crystal; symmetry; system; method; remark; result; expt.
α-RuP4; P21/c; (010) surface, 9.3 Å film; HSEsol; -; calculated Eg (direct) 1.174 eV; bulk RuP4 (r, CdP4 type, P21/c): band gap = 0.38 eV (powder, 300 to 500 K, thermal gap, twice the resistivity activation energy, resistivity vs temperature)
Ni3Fe; P4/mmm, no. 123; -; hybrid DFT (HSE06); -; calculated electronic band gap 0.00 eV; -
NiVO4; C2/m, no. 12; -; DFT-PBEsol; -; "density of states within about 0.4 eV of the Fermi energy 0.366 states/eV per atom; spin polarization near the Fermi level 27.59 %; largest on-site spin moment 0.387 μB"; -
Pd8Cu2In(100) surface; C2/m, no. 12; 19.8 Å film; SOGGA; doubtful: it includes the strain energy of another functional's geometry; surface energy γ 2.02 J/m2; -
NbNiSi(100) surface; P4/nmm, no. 129; 8.8 Å film; DFT-PBEsol; -; calculated electronic band gap 0.00 eV; -
RbKAuP; Amm2, no. 38; neutral vacant Au site, 32-atom cell; DFT-PBEsol; doubtful; "total spin magnetic moment of the cell 0.076 μB; largest on-site spin moment 0.017 μB"; -
Cd2HgS3(11-20) surface; P3m1, no. 156; 4.1 Å film; PBE0@PBE; -; calculated Eg (direct) 3.362 eV; -
Rb2CdPb; Cmcm, no. 63; In substituting for Pb, 1 in 8; TASK; doubtful: the result may have an error that comes from the set-up or the analysis; largest on-site spin moment 0.181 μB; -